Computed values

Calculations on a Zn atom (bonded to 5 O; 2.61 Å from the defect) at interstitial H (charge -1; as a hydroxyl; nearest metals Ga at 2.2 Å, In at 2.5 Å, Zn at 2.6 Å, Ga at 2.7 Å and Ga at 2.8 Å) in amorphous InGaZnO4 quenched at 3 K/ps with LAK on r²SCAN geometries (remark: such values missed their lab check; a learned potential made the glass; it may ionize in a larger cell; metals trap two of the electrons, and in HSE06 such forms are almost never as stable as charge +1; includes a lasting rearrangement of the glass) yield an electric quadrupole interaction constant C_Q(⁶⁷Zn) of -26.3 MHz.